First-principles data

Q: What does HSE06 hybrid DFT give for wurtzite beryllium sulfide (at 4.5 GPa)?
A: The calculated minimum vertical band gap is 6.291 eV.

Q: What does rev-vdW-DF2 give for SnPbInI₇ (space group No. 8)?
A: The calculated minimum vertical band gap is 1.381 eV.

Task: estimate the HSE06 hybrid DFT result for InLaTe2 (space group R3m).
Answer: calculated minimum vertical band gap 2.009 eV and harmonic mean of the directional hole effective masses 0.224 m₀

Q: What does HSE06 hybrid DFT give for CsGaTe₂ (space group No. 15)?
A: The calculated minimum vertical band gap is 2.345 eV.